Computed values

BaTeF (C2/m)
functional: r²SCAN+rVV10
electron DOS mass mde: 4.1 m₀
NC (300 K): 2.1e+20 cm^-3
energy of the next conduction band above the lowest one: 2.22 eV
hole effective mass mh*: 1.6 m₀
hole density-of-states effective mass: 3.5 m₀
NV (300 K): 1.6e+20 cm^-3

RbCeAuSe3 (Cmcm)
functional: r²SCAN+rVV10
electron DOS mass mde: 34 m₀
NC (300 K): 4.9e+21 cm^-3
energy of the next conduction band above the lowest one: 0.00 eV
hole effective mass mh*: 1.3 m₀
hole density-of-states effective mass: 3.1 m₀
NV (300 K): 1.3e+20 cm^-3

GeBr3Cl (Pmn2_1)
functional: r²SCAN+rVV10
electron DOS mass mde: 4.9 m₀
NC (300 K): 2.7e+20 cm^-3
energy of the next conduction band above the lowest one: 0.00 eV
hole effective mass mh*: 2.9 m₀
hole density-of-states effective mass: 4.7 m₀
NV (300 K): 2.6e+20 cm^-3

PrScS3 (Pnma)
functional: r2SCAN
electron DOS mass mde: 1.7 m₀
NC (300 K): 5.6e+19 cm^-3
energy of the next conduction band above the lowest one: 0.00 eV
hole effective mass mh*: 0.69 m₀
hole density-of-states effective mass: 0.83 m₀
NV (300 K): 1.9e+19 cm^-3

Rb2SeI2Br4 (I4/m)
functional: r²SCAN+rVV10
electron DOS mass mde: 0.89 m₀
NC (300 K): 2.1e+19 cm^-3
energy of the next conduction band above the lowest one: 1.19 eV
hole effective mass mh*: 1.2 m₀
hole density-of-states effective mass: 3.4 m₀
NV (300 K): 1.6e+20 cm^-3

SrThNb2O8 (I-4)
functional: r2SCAN
electron DOS mass mde: 6.8 m₀
NC (300 K): 4.4e+20 cm^-3
energy of the next conduction band above the lowest one: 0.18 eV
hole effective mass mh*: 3.4 m₀
hole density-of-states effective mass: 8.5 m₀
NV (300 K): 6.2e+20 cm^-3

Ca3InAs3 (Pnma)
functional: r²SCAN+rVV10
electron DOS mass mde: 0.67 m₀
NC (300 K): 1.4e+19 cm^-3
energy of the next conduction band above the lowest one: 0.00 eV
hole effective mass mh*: 0.51 m₀
hole density-of-states effective mass: 0.82 m₀
NV (300 K): 1.9e+19 cm^-3

C10H19N2O4P (P2_1)
functional: r²SCAN+rVV10
electron DOS mass mde: 16 m₀
NC (300 K): 1.7e+21 cm^-3
energy of the next conduction band above the lowest one: 0.00 eV
hole effective mass mh*: 20 m₀
hole density-of-states effective mass: 14 m₀
NV (300 K): 1.3e+21 cm^-3

Cs2SiIBr5 (I4mm)
functional: r²SCAN+rVV10
electron DOS mass mde: 0.43 m₀
NC (300 K): 7e+18 cm^-3
energy of the next conduction band above the lowest one: 3.60 eV
hole effective mass mh*: 1.4 m₀
hole density-of-states effective mass: 2.7 m₀
NV (300 K): 1.1e+20 cm^-3

GaTeSe2 (P1)
functional: r²SCAN+rVV10
electron DOS mass mde: 1.6 m₀
NC (300 K): 5e+19 cm^-3
energy of the next conduction band above the lowest one: 0.28 eV
hole effective mass mh*: 1.2 m₀
hole density-of-states effective mass: 2.5 m₀
NV (300 K): 9.7e+19 cm^-3

Rb2NaCeF6 (I4/m)
functional: r²SCAN+U
electron DOS mass mde: 48 m₀
NC (300 K): 8.4e+21 cm^-3
CB1–CB2 separation within the CBM spin channel: 0.00 eV
energy of the opposite-spin conduction band minimum above the CBM: 0.21 eV
hole density-of-states effective mass: 34 m₀
NV (300 K): 5.1e+21 cm^-3

Ba4PuCl10 (I4/m)
functional: r²SCAN+rVV10
electron DOS mass mde: 0.66 m₀
NC (300 K): 1.3e+19 cm^-3
CB1–CB2 separation within the CBM spin channel: 0.23 eV
energy of the opposite-spin conduction band minimum above the CBM: 0.11 eV
hole density-of-states effective mass: 19 m₀
NV (300 K): 2.1e+21 cm^-3

Rb3TcF8 (P6_3mc)
functional: r2SCAN
electron DOS mass mde: 21 m₀
NC (300 K): 2.4e+21 cm^-3
CB1–CB2 separation within the CBM spin channel: 0.04 eV
hole density-of-states effective mass: 29 m₀
NV (300 K): 4e+21 cm^-3
spacing between the uppermost valence band and the next one of like spin: 0.00 eV

Sr3Ga2P4 (Pnnm)
functional: r²SCAN+rVV10
electron DOS mass mde: 0.92 m₀
NC (300 K): 2.2e+19 cm^-3
energy of the next conduction band above the lowest one: 0.00 eV
hole effective mass mh*: 0.44 m₀
hole density-of-states effective mass: 0.99 m₀
NV (300 K): 2.5e+19 cm^-3

CsVOF4 (Pnma)
functional: r2SCAN
electron DOS mass mde: 50 m₀
NC (300 K): 8.8e+21 cm^-3
energy of the next conduction band above the lowest one: 0.00 eV
hole effective mass mh*: 14 m₀
hole density-of-states effective mass: 18 m₀
NV (300 K): 2e+21 cm^-3

BaAlBO4 (Cm)
functional: r2SCAN
electron DOS mass mde: 0.52 m₀
NC (300 K): 9.3e+18 cm^-3
energy of the next conduction band above the lowest one: 2.68 eV
hole effective mass mh*: 2.1 m₀
hole density-of-states effective mass: 5.2 m₀
NV (300 K): 3e+20 cm^-3

MgCN2 (I-42d)
functional: r2SCAN
electron DOS mass mde: 0.72 m₀
NC (300 K): 1.5e+19 cm^-3
energy of the next conduction band above the lowest one: 1.25 eV
hole effective mass mh*: 4.0 m₀
hole density-of-states effective mass: 11 m₀
NV (300 K): 9.3e+20 cm^-3

Li2NiNpO6 (P1)
functional: r²SCAN+U
electron DOS mass mde: 4.5 m₀
NC (300 K): 2.4e+20 cm^-3
CB1–CB2 separation within the CBM spin channel: 0.26 eV
energy of the opposite-spin conduction band minimum above the CBM: 0.37 eV
hole effective mass mh*: 2.2 m₀
hole density-of-states effective mass: 1.6 m₀

Li6NBr3 (Fm-3m)
functional: r2SCAN
electron DOS mass mde: 0.36 m₀
NC (300 K): 5.4e+18 cm^-3
energy of the next conduction band above the lowest one: 1.91 eV
hole effective mass mh*: 9.5 m₀
hole density-of-states effective mass: 20 m₀
NV (300 K): 2.2e+21 cm^-3

Rb2SeBr6 (Fm-3m)
functional: r²SCAN+rVV10
electron DOS mass mde: 0.91 m₀
NC (300 K): 2.2e+19 cm^-3
energy of the next conduction band above the lowest one: 1.26 eV
hole effective mass mh*: 1.5 m₀
hole density-of-states effective mass: 6.1 m₀
NV (300 K): 3.8e+20 cm^-3

wolframite-type MnReO4
functional: r²SCAN+U
electron DOS mass mde: 4.5 m₀
NC (300 K): 2.4e+20 cm^-3
CB1–CB2 separation within the CBM spin channel: 0.08 eV
hole effective mass mh*: 2.5 m₀
hole density-of-states effective mass: 2.6 m₀
NV (300 K): 1e+20 cm^-3

Rb2K3InI6 (C2/m)
functional: r²SCAN+rVV10
electron DOS mass mde: 1.5 m₀
NC (300 K): 4.7e+19 cm^-3
energy of the next conduction band above the lowest one: 0.35 eV
hole effective mass mh*: 2.9 m₀
hole density-of-states effective mass: 4.0 m₀
NV (300 K): 2e+20 cm^-3

MgF2 (I4_1/amd)
functional: r2SCAN
electron DOS mass mde: 0.56 m₀
NC (300 K): 1.1e+19 cm^-3
hole effective mass mh*: 5.4 m₀
hole density-of-states effective mass: 15 m₀
NV (300 K): 1.4e+21 cm^-3
E(VB) − E(VB−1): 0.00 eV

CsSb2F7 (C2/c)
functional: r2SCAN
electron DOS mass mde: 6.7 m₀
NC (300 K): 4.4e+20 cm^-3
energy of the next conduction band above the lowest one: 0.00 eV
hole effective mass mh*: 5.9 m₀
hole density-of-states effective mass: 5.4 m₀
NV (300 K): 3.2e+20 cm^-3